Calculated properties

RPBE run on Mn solute atom at the [1-10]-axis Σ3 symmetric tilt CSL boundary on the (112) plane of bcc Mo, 1 solute atom per 0.73 nm² (remark: only its sign in r2SCAN was checked against measurements) finished: Rice-Wang change in work of separation per solute atom, solute at its most stable site on either fracture surface (negative if embrittling) = -0.40 eV